La3LuO4Cl4 in I4mm / HSE06 / calculated min. direct gap 5.88 eV / crystallographic density D_x 5.83 g/cc